[r2SCAN meta-GGA] O solute atom at the Σ3 (111) symmetric tilt grain boundary about [1-10] in fcc Cu, most favorable segregation site, 1 solute per 0.66 nm²: shortest O-Cu distance from the solute = 1.95 Å, Bader charge of the O solute = -1.16 e, V_Vor(O solute) = 7.6 Å³